First-principles data

formula	symmetry	system	functional	remark	result
Hf2Se8SnZr	-	two-dimensional (2D) nanosheet, both in-plane lattice constants changed by +1%	LDA	-	vacuum work function 5.92 eV
O4SiSn	Cmmm	-	LDA+U	-	mean atomic volume 9.8 A^3/atom
Mg2AsBr	R3m	-	vdW-DF-cx	-	lowest zone-center optical phonon frequency (negative if imaginary) 49.17 cm^-1
CdPb3Te4	Imma	-	r²SCAN	-	total-energy difference E − E(ordered P4/mmm) -6.064 meV/atom
ZnHfO3	R3c	-	PBE	doubtful: it includes the strain energy of another functional's geometry	E_form -2.67 eV atom⁻¹
Br4Cu2Hg	I-42m	-	PBEsol	-	E_form -0.45 eV atom⁻¹
N2TaV	P-6m2	under biaxial strain of -2% in the (0001) plane	PBEsol	-	lowest zone-center optical phonon frequency (negative if imaginary) 238.3 cm^-1
LuYAl2O6	R32	+2% biaxial strain in the (0001) plane, other dimensions held	PET-MAD-S 1.6+D3(BJ) (machine-learned potential)	-	ΔE vs. the undeformed cell 13.23 meV/atom; mean in-plane stress σ∥ (positive = tensile) 10.34 GPa
Hg2SeTe	P-4m2	-	PET-OMAD-S (machine-learned potential)	-	Hill-averaged shear modulus GH 12.46 GPa; polycrystalline Young's modulus (Hill) 34.22 GPa; second-order elastic constant C11 69.54 GPa; second-order elastic constant C12 26.58 GPa; second-order elastic constant C13 39.88 GPa; second-order elastic constant C33 54.14 GPa
C4Si3Sn	P3m1	+3% biaxial strain parallel to (0001), zero out-of-plane strain	PET-OMAD-S (machine-learned potential)	-	ΔE vs. the undeformed cell 29.53 meV/atom; mean in-plane stress σ∥ (positive = tensile) 12.59 GPa
Ni3Fe4	C2/m	-	LDA	-	DOS within ~0.2 eV of EF 1.289 states/eV per atom; near-EF spin polarization -25.60 %; maximum spin magnetic moment on a single atom 2.350 μ_B
Al2SSe	Pmn21	-1% [001] uniaxial strain	PBE	-	longest Se bond length in the first coordination shell 2.476 Å; mean lateral strain ε_lat 0.441 %
Cu8Ge2HfSr	Cmmm	-2.4% biaxial strain parallel to (010), zero out-of-plane strain	PBEsol	-	calculated E_gap 0.00 eV
NbReS2Te2	Pmn21	-	r²SCAN+D3(BJ)	-	DOS within ~0.4 eV of EF 0.317 states/eV per atom
CrHfN2	Imm2	fixed HfMoN2 cell	PBE	-	DOS within ~0.2 eV of EF 0.403 states/eV per atom; near-EF spin polarization -48.91 %; maximum spin magnetic moment on a single atom 2.031 μ_B
AlAs2B	P3m1	-	rVV10	-	E_form 0.25 eV atom⁻¹
GeO6PbSi	P2	-	SevenNet-l3i5 (machine-learned potential)	-	lowest zone-center optical phonon frequency (negative if imaginary) -108.5 cm^-1
B6N5P	Cm	under biaxial strain of -0.8% in the (001) plane	rev-vdW-DF2	-	DOS within ~0.4 eV of EF 0.111 states/eV per atom; mean in-plane stress σ∥ (positive = tensile) -4.126 GPa
AlB3N4	Amm2	-	optB86b-vdW	-	calculated Eg^dir 2.729 eV
C4GeSi5	R3m	at 7.5 GPa	PBE	-	DOS within ~0.2 eV of EF 0.117 states/eV per atom
MoS2Te2W	P3m1	-	r²SCAN+rVV10	-	calculated Eg^dir 1.234 eV
Ti3Ni3Ga2B	Amm2	-1% biaxial strain in the (001) plane	PBEsol	-	mean atomic volume 12.5 A^3/atom
CoF6FeRb	C2/m	-	PBE+U	-	unit-cell parameter a 12.97 Å; unit-cell parameter b 7.329 Å; c-axis length 7.494 Å; cell angle beta (conventional cell) 125.3 deg
GeSi2	P-3m1	+2.4% strain along [1-100], no Poisson relaxation	GW (G0W0@PBE)	doubtful: the k-points may have missed a band edge, or a crossing of bands	calculated E_gap 0.88 eV